{"compound": "O vacancy in the vicinity of the a-InGa3Zn2O8/a-Al2O3 interface", "system": "d = 3.9 Å from interface 2 into a-InGa3Zn2O8, first shell 2 Ga / 1 Zn", "method": "HSE", "remark": "one site in one model; one charge is only metastable; the glass itself may hold the carrier; a lower structure may be missing; this method missed its lab check; includes rebonding", "charge transition level above the a-InGa3Zn2O8 VBM for +1 → +2, at the fixed geometry of the initial charge state [eV]": 0.86, "reorganisation energy released in charge state +2 after vertical charge transition from +1 [eV]": 2.41, "configuration-coordinate difference ΔQ between the +2 and +1 charge states [amu^½ Å]": 16.6}
{"compound": "an O vacancy near the interface of amorphous HfO2 on amorphous InGa3Zn2O8", "system": "0.7 Å into the amorphous InGa3Zn2O8 from interface 1, at a site bonded to 1 Ga + 1 Hf + 1 Zn", "method": "HSE", "remark": "one site in one model; a metastable level; the glass itself may hold the carrier; includes a wider rearrangement of the stack; not converged with the cell's size; this method missed its lab check; includes rebonding", "charge transition level above the a-InGa3Zn2O8 VBM for +1 → 0, at the fixed geometry of the initial charge state [eV]": 3.57, "reorganisation energy released in charge state 0 after vertical charge transition from +1 [eV]": 1.24, "charge transition level above the a-InGa3Zn2O8 VBM for 0 → +1, at the fixed geometry of the initial charge state [eV]": 0.81, "reorganisation energy released in charge state +1 after vertical charge transition from 0 [eV]": 1.53, "configuration-coordinate difference ΔQ between the +1 and 0 charge states [amu^½ Å]": 16.5}